{"compound": "excess boron atom in a-Ta₃₆Si₁₄N₅₀", "system": "in one cell, at the highest saddle of the easiest endless path, with nearby atoms N 1.54, N 1.57, Si 2.08, Ta 2.34, Ta 2.34, Ta 2.79 Å away, without zero-point energy", "method": "RPBE on rescaled r2SCAN geometries", "remark": "not checked against measurements; the glass itself settled at a saddle, which makes this unsure; for H in metallic glasses such barriers are mostly above the measured ones; a learned potential made the glass", "permeation activation energy per atom, referred to the α-rhombohedral B reference state [eV]": 2.71}
{"compound": "excess chlorine atom in a-Mo₂C", "system": "in one cell, at the highest saddle of the easiest endless path, with nearby atoms Mo 2.34, Mo 2.39, Mo 2.39, Mo 2.53, C 2.64, Mo 2.87 Å away, without zero-point energy", "method": "PBEsol on rescaled r2SCAN geometries", "remark": "not checked against measurements; an unconverged hop may be higher; for H in metallic glasses such barriers are mostly above the measured ones; a learned potential made the glass", "per-atom permeation barrier relative to gaseous Cl₂ [eV]": 3.67}